First-principles data

GGA-PBE predicts that Mn3IrAl3Sn (P-6m2) (-2.4% biaxial strain in the (0001) plane) has a net magnetization of 0.67 μ_B/atom.
r²SCAN gives CoCa2O2Cl2 (I4/mmm, No. 139) an electronic density of states near the Fermi level (within about 0.2 eV) of 0.098 states/eV per atom, a spin polarization P close to the Fermi level of -35.50 % and a largest on-site spin moment of 2.345 μ_B.
HSE06@PBE predicts that an ultrathin sheet of germanium(II) telluride has an ionization potential of 4.39 eV.
PET-MAD-S 1.6 (machine-learned potential) predicts that VTi2CN2 (C2/m, No. 12) (ordered, space group C2/m) has an E_f of -1.48 eV atom⁻¹.
HSEsol gives hexagonal trisodium antimonide a calculated energy gap of 1.04 eV. In the lab, Na3Sb (P63/mmc) shows a band gap of 1.1 eV (α).
r²SCAN predicts that SrCa2V2O7 (Cmcm) has a net magnetization of 0.00 μ_B/atom.
GGA-PBEsol gives ordered Mg0.5Zn0.5O (R3m, No. 160) ((10-10)-plane biaxial strain: -2.25%) a lowest ω_opt(Γ) (< 0 if imaginary) of 107.5 cm^-1.
GGA-PBEsol predicts that SbInS2Te (Imm2, No. 44) (remark: doubtful: the gap is so narrow that the bands may be inverted) has a directionally averaged hole effective mass (harmonic mean) of 0.667 m_0.